silver silicide (AgSi4) (Fmmm, #69) by PBE => electronic DOS in a window of about ±0.4 eV centered on the Fermi energy 0.295 states/eV per atom